At the r2SCAN+U level, LiVO3 [C2/c] shows a bulk modulus of 20 GPa.
According to r²SCAN, InGaTeO6 [P321] has a bulk modulus of 191 GPa.
At the r²SCAN level, rhombohedral Mg₂B₃ [R3̄m, #166] shows a bulk modulus of 124 GPa.
According to PBEsol, ZrTaN3 [Cmcm] has a bulk modulus of 279 GPa.
At the r²SCAN level, monoclinic K₄CuCl₅ [C2/m, #12] shows a bulk modulus of 14 GPa.
At the r²SCAN level, orthorhombic UTaC₂ [Pnma, #62] shows a bulk modulus of 227 GPa.
According to r²SCAN, tetragonal Ra₉Sn₄O₁₇ [I4̄, #82] has a bulk modulus of 93 GPa.
According to r2SCAN+U+rVV10, Ni2GeO4 [Fd-3m] has a bulk modulus of 213 GPa. In the lab, it shows a bulk modulus of 203 GPa.
At the r2SCAN+U level, rhombohedral Zn₂CoFe₃O₈ [R3̄m, #166] shows a bulk modulus of 185 GPa.
According to r²SCAN, tetragonal Ho₈Mg₅Ni₆ [P4/mbm, #127] has a bulk modulus of 56 GPa.
At the r²SCAN level, YAl2 [Cmmm] shows a bulk modulus of 71 GPa. In the lab, YAl2 (Fd-3m) shows a bulk modulus of 80 GPa.
At the r²SCAN level, orthorhombic GeF₂ [P2₁2₁2₁, #19] shows a bulk modulus of 13 GPa.